Crystal & Space group & System & Theory & DOS within ~0.2 eV of EF [states/eV per atom] & Highest spin magnetic moment among all atomic sites [μB] \\
\hline
NiGaP & F-43m & on the lattice of NiAlP & HSEsol & 0.200 & 0.000 \\